crystal  symmetry  system  functional  remark  smallest iridium–iridium separation at maximum stress between atoms that were neighbours at zero strain [Å]  longest Ir–Ir bond length at peak stress (bonds as defined in the unstrained crystal) [Å]
Ir  Fm-3m  in tension along [100], other stresses relaxed  DFT-r2SCAN  past the first instability in r2SCAN  2.59  2.98